{"compound": "a-HfO2 (6.7 OH/nm²)", "system": "reaction O-H* + HfCl4 → O-HfCl3* + HCl at a full inhibitor layer of benzoic acid (bound by PhCOOH + OH* → C7H5O2* + H2O; 5.0 per nm²), simulation cell cross-section 1.19 nm²", "method": "rev-vdW-DF2//r2SCAN+rVV10", "remark": "not checked against measurements; from a constrained structure, not a true saddle; one patch of a glass that a learned potential made", "transition-state energy relative to the separated reactants [eV]": 3.88, "activation barrier from the adsorbed state [eV]": 4.26, "transition-state energy difference between the inhibited and uninhibited surfaces (inhibited − uninhibited, each at its best site) [eV]": 5.19}